Calculations on the reaction WCl4* + H2 → WHCl3* + HCl on amorphous Al2O3 with an OH density of 7.2 per nm², holding the product of O-H* + WCl5 → O-WCl4* + HCl (1.11 nm² cell) with r2SCAN+rVV10 (remark: not checked against measurements; one patch of a glass that a learned potential made; the precursor's own reaction is doubtful; the slab has a lower form) yield an activation barrier relative to the adsorbed state of 1.02 eV, a ΔE‡ relative to the separated reactants of 1.00 eV, an energy of the adsorbed products relative to the separated reactants of 0.53 eV, an overall energy change of reaction from isolated reactants to isolated products of 1.02 eV and a reaction energy for desorption of the gaseous product of 0.49 eV. With transition-state theory on optB88-vdW//r2SCAN+rVV10, we obtain for the reaction [C2H3O2]* + MoF6 → F* + [C2H3O2]MoF5* at a full inhibitor layer of acetic acid (bound by AcOH → C2H3O2* + ½ H2; 7.4 per nm²) on clean W(110) (1.48 nm² cell, gas at 10 Pa) (remark: not checked against measurements; each molecule is taken to wait as the bound ion; the adsorbed precursor is ionized, so this holds only at about one per cell; with estimated vibrations) a log₁₀ of the net reaction rate per surface site (s⁻¹) at 250 °C, side reactions ignored of -21.2, a log₁₀ of the net reaction rate per surface site (s⁻¹) at 400 °C, side reactions ignored of -14.1 and a log₁₀ of the net reaction rate per surface site (s⁻¹) at 550 °C, side reactions ignored of -11.2. With r2SCAN on r2SCAN+rVV10 geometries, we obtain for a C atom (in CO2; bonded to 2 O, and to O of the surface) of reacted CO2 (turned into CHO3 (with OH from the slab, on Hf)) on amorphous HfO2 with 6.7 OH groups/nm² (coverage 0.84 per nm²) (remark: one small patch, and a learned potential made the glass; other products may be lower; less sure, as electrons probably drifted into a level that the hole pulls down) an atoms-in-molecules (AIM) charge on C with the core vacancy present and its charge counted of 1.01 e and a Bader electrons gained by the adsorbate upon core-hole creation (overestimates the charge transfer) of 0.87. Calculations on the reaction Al* + 3 F* + 2 HCOOH(g) → Al vacancy + AlF(HCOO)2(g) + 2 HF(g) at a top Al atom (originally bonded to 4 F and 2 O) on glassy AlOF (in a rebuilt form of the surface, 1.39 nm² cell) with r2SCAN+rVV10 (remark: this method missed its lab check on which materials etch; one site of one small amorphous model) yield an overall ΔE per removed atom of 5.35 eV. Calculations on Sn on C's site in 3C-SiC (space group F-43m) with r2SCAN with HSE06 band edges yield a trap level Et − Ev (2+/+) of 0.68 eV, a trap depth Ec − Et (2+/+) of 1.55 eV, a trap level Et − Ev (+/0) of 1.11 eV and a trap depth Ec − Et (+/0) of 1.11 eV. Calculations on Si-F scission by OH⁻ (aq., Si(SiH3)3-F cluster for post-halogen-etch Si) (no further explicit waters, etchant at 1 mol/L, associative path) with PBE0-D3(BJ)/SMD//B3LYP-D4 (remark: this method missed its lab check; with so few waters the separated reactants lie too high, so the etchant seems too reactive) yield a Δ‡G at 25 °C (greatest increase from the reactants or any preceding local minimum) of 32.1 kJ mol⁻¹ and a log10 of the Eyring rate constant per bond (s⁻¹) at 25 °C and 1 M etchant of 7.2. Calculations on the reaction H* + H* → H2(g) (recombinative desorption) at two neighbouring top atoms (Ga-H and Ga-H) on H-covered GaN(0001), strained by +1.5% in its plane (H on three top atoms in four, 1.08 nm² cell) with transition-state theory on RPBE//r2SCAN+rVV10 (remark: r2SCAN+rVV10 missed its lab check on barriers) yield a common logarithm of the reaction rate constant over the barrier (s⁻¹) at T = 700 °C of 3.2, a common logarithm of the reaction rate constant over the barrier (s⁻¹) at T = 900 °C of 5.2 and a common logarithm of the reaction rate constant over the barrier (s⁻¹) at T = 1100 °C of 6.7. With HSE06 on r2SCAN geometries, we obtain for an O atom (bonded to 2 In and 2 Zn; 3.90 Å from the defect) at interstitial H (charge -1; as H on metal; nearest metals In at 1.8 Å, In at 2.5 Å, In at 2.9 Å, In at 3.2 Å and Zn at 3.3 Å) in a-InGaZnO (In:Ga:Zn = 2:1:3) (remark: such values missed their lab check; a learned potential made the glass; usually not the lowest form at this charge; the sign means little, as η is near 1) a ¹⁷O C_Q of 2.79 MHz. With r2SCAN, we obtain for Sn on Si's site next to a vacancy of O in alpha-quartz SiO2 (space group P3221) (charge 0) (remark: such values missed their lab check) an O 1s EB(defective) − EB(pristine), initial state only, single atom, 3rd highest value of 3 kinds of site at 2.3 Å from the defect centre of -0.78 eV, an O 1s BE shift vs. defect-free bulk in the initial-state approximation (single atom 2.3 Å from the defect centre, 2nd highest in value of 3 environments at this distance) of -0.59 eV, an initial-state O 1s core-level binding-energy shift relative to the perfect crystal (single atom 2.3 Å from the defect center, highest value among 3 inequivalent sites at that distance) of -0.51 eV, an initial-state O 1s core-level shift ΔEB with respect to the perfect crystal for the atom at 2.9 Å from the defect centre of 0.44 eV, an O 1s binding-energy shift from the defect-free crystal in the initial-state approximation (average of 2 atoms 3.0 Å from the defect center) of 0.54 eV and an initial-state O 1s core-level shift ΔEB with respect to the perfect crystal for the atom at 3.3 Å from the defect centre of 0.22 eV. Calculations on polar orthorhombic (Pca21) Hf0.5Zr0.5O2 with Si on 6.25% of the cation sites ((111) film at -1% biaxial strain, one quasi-random Hf15Zr15Si2O64 cell, lowest unconstrained path found for polarization reversal in 32 formula units) with LDA (remark: not checked against measurements; the path passes a structure below both polar states) yield a transition-state energy for polarization switching, relative to the initial polar state of 8.8 meV per formula unit. Calculations on CHNC on the (111) surface of molybdenum with rev-vdW-DF2 yield a minimum adsorbate–surface C–Mo distance of 2.15 Å, a minimum adsorbate–surface N–Mo distance of 2.15 Å, a d_max(C-N) within the adsorbate of 1.41 Å and an adsorbate C–H bond length of 1.10 Å. With scalar-relativistic PBE0, we obtain for a neutral C atom interacting with a neutral Ba atom in vacuum (lowest electronic state found, relative to the separate atoms) (remark: not checked against measurements) an interatomic potential at 1 Å of 62.39 eV, an interatomic potential at 1.1 Å of 38.10 eV, an interatomic potential at 1.2 Å of 22.64 eV, an interatomic potential at 1.3 Å of 13.00 eV, an interatomic potential at 1.4 Å of 6.982 eV and an interatomic potential at 1.5 Å of 3.214 eV. With rev-vdW-DF2//r2SCAN+rVV10, we obtain for the reaction Hf(OiPr)4 → Hf(OiPr)3* + OiPr* (Hf(OiPr)4 = tetraisopropoxohafnium) on clean TiN (100) facet (1.78 nm² cell) (remark: r2SCAN+rVV10 missed its lab check on barriers) an activation barrier relative to the adsorbed state of 1.88 eV and a ΔE‡ relative to the separated reactants of -1.52 eV. With B2GP-PLYP-D3(BJ)//ωB97X-D3(BJ), we obtain for electron-induced heterolytic cleavage of an isolated CF2ICF2I molecule into CF2I⁺ and CF2I⁻ ions (parent molecule: tetrafluoro-1,2-diiodoethane) (remark: not checked against measurements) a thermochemical threshold at 0 K of 9.26 eV. With ωB97M-V/SMD//B3LYP-D4 with 12 explicit outer waters, we obtain for [Ti(C2O4)(OH)3(H2O)]⁻ in aqueous solution (octahedral, singlet, ligand bound by 2 carboxyl O; ligand, in any protonation state: oxalate) a Σq_IAO(outer H2O) of -0.12 e. With ωB97M-V//ωB97X-D3(BJ), we obtain for the SbClI⁻ + Cl dissociation channel of electron attachment to an isolated SbCl2I molecule (remark: not checked against measurements; a ground state's spin is unsure) a thermochemical threshold at 0 K of 1.27 eV. Calculations on HCl adsorbed on the clean Ir(111) surface (coverage 0.98 per nm², intact) with vdW-DF2 (remark: the same calculation in r2SCAN+rVV10 missed its lab check; at best metastable, as a reacted form is lower in r2SCAN+rVV10) yield a binding energy to the surface (negative if bound) of -0.17 eV. Calculations on the dissociation of adsorbed SiF2I into adsorbed SiF2 and I on the Ni/Si-terminated NiSi(111) surface with rev-vdW-DF2 (remark: not checked against measurements) yield a ΔE_rxn (species adsorbed separately) of -0.51 eV. Calculations on Si-for-Ru substitution at the CSL interface of RuAl(110) and TiN(111) (Ti-terminated) (one solute atom per 1.64 nm², matched at 13:21 surface cells, rotated by 11.3°, TiN strained by 1.7% and -1.2%) with r2SCAN (remark: this method missed its lab check; an idealized interface, with no sites tried inside the TiN; the conductor would break within itself first) yield a Δ(2γ_int) per solute atom in the Rice-Wang model, solute on the TiN fracture surface (negative = embrittling) of 0.03 eV and a change in work of separation per unit area, solute on the TiN fracture surface of 0.00 J/m^2. With LAK on r2SCAN geometries, we obtain for an In atom (neighbours O at 2.13, 2.13, 2.20, 2.23 and 2.34 Å; H at 1.84 Å; nearest metal Ga at 3.03 Å; 1.84 Å from the defect) at interstitial H (charge -1; as H on metal; nearest metals In at 1.8 Å, Ga at 2.1 Å, Ga at 3.1 Å, Ga at 3.4 Å and Ga at 3.7 Å) in amorphous oxide of In and Ga in the atomic ratio 1:2 (remark: such values missed their lab check, which had only other elements; a learned potential made the glass; usually not the lowest form at this charge; the sign means little, as η is near 1) a quadrupole coupling constant C_Q of ¹¹⁵In of 251 MHz and a quadrupole asymmetry parameter η of 0.90. Calculations on gaseous ReH (name: rhenium monohydride) with ωB97X-D3(BJ) yield a Re-H internuclear distance of 1.638 Å. Calculations on the C–O complex (C_Si–O_N) in beta-Si3N4 (charge 0, Cs symmetry) with PBEsol at r2SCAN's lattice yield an average distance between the defect C atom and 3 neighboring N atoms of 1.442 Å and an average distance between the defect O atom and 2 neighboring Si atoms of 1.645 Å. With RPBE//rev-vdW-DF2, we obtain for the breakup of surface-bound SiHF into surface-bound SiH and F fragments on (021)-oriented, Si-terminated C49 TiSi2 (crystal axes chosen so that a < c < b) (remark: not checked against measurements) a ΔE_rxn (species adsorbed separately) of -0.12 eV. Calculations on Si2H6 adsorbed at the Ni-terminated (100) face of δ-Ni2Si, with axes b < a < c with detailed balance with unit sticking on optB88-vdW//rev-vdW-DF2 (remark: the same calculation in rev-vdW-DF2 missed its lab check on binding energies) yield a log10(kd/s⁻¹) for desorption at 200 °C of -11.1, a log10(kd/s⁻¹) for desorption at 300 °C of -6.0 and a log10(kd/s⁻¹) for desorption at 400 °C of -2.5.